DFT results

When Cl on O's site in amorphous InGaZnO4 (at an O site originally bonded to Ga at 1.92 Å, Zn at 1.94 Å, Zn at 1.99 Å, Zn at 2.06 Å) is calculated with HSE06 (relaxed in HSE06) (remark: a learned potential made the glass; not checked against measurements; one site in one model), the reaction energy for filling the oxygen vacancy with ½Cl2 (charge state 0 → +1, Fermi level at the CBM, negative if favorable) is -2.26 eV and the reaction energy for filling the oxygen vacancy with ½Cl2 (charge state +2 → +1, Fermi level at the CBM, negative if favorable) is -2.82 eV.